Task: estimate the r2SCAN meta-GGA result for tetragonal TaIr₅Al₄ intermetallic (No. 123).
Answer: density of states at the Fermi level 0.17 per eV per atom

Task: estimate the r2SCAN meta-GGA result for orthorhombic Nb₃MoRu₂ intermetallic (No. 65).
Answer: density of states at the Fermi level 0.61 per eV per atom

Task: estimate the r2SCAN meta-GGA result for BaAg3Sn (Imma).
Answer: density of states at the Fermi level 0.37 per eV per atom

Task: estimate the r2SCAN meta-GGA result for monoclinic SrPt₂Sn₂ intermetallic (No. 11).
Answer: density of states at the Fermi level 0.39 per eV per atom